DFT results

When a Ga atom (with a share of the trapped electrons; neighbours O at 1.82, 1.88 and 1.97 Å; nearest metal Ga at 2.44 Å; 1.87 Å from the defect) at an O vacancy (charge 0; the missing O was bonded to 2 Ga and 1 Zn; nearest metals Ga at 1.6 Å, Ga at 1.9 Å, Zn at 2.6 Å, Ga at 3.0 Å and Ga at 3.1 Å) in amorphous oxide with a metal composition of In:Ga:Zn = 1:2:1 is calculated with r2SCAN (remark: a learned potential made the glass), the change in atomic-sphere s occupancy Δn<sub>s</sub> (same atom, with the defect minus without) is 0.08.